* rhombohedral Ge2 Te3 (R-3m, rhombohedral): r2SCAN+rVV10 density of states within about 0.2 eV of the Fermi energy 0.531 states/eV per atom
* trigonal V2 W1 (P-3m1, trigonal), (10-10) slab, 7.3 Å film: HSEsol density of states within about 0.2 eV of the Fermi energy 0.781 states/eV per atom
* IrRhCoCu (P3m1), (11-20) surface, 6.6 Å film: DFT (PBEsol) density of states within about 0.2 eV of the Fermi energy 1.247 states/eV per atom, spin polarization near the Fermi level -18.89 %, max. atomic spin moment m_s 1.902 μB
* rhombohedral As1 N1 Ti2 (R3m, rhombohedral), (11-20) slab, 4.7 Å film: DFT-LDA density of states within about 0.2 eV of the Fermi energy 0.474 states/eV per atom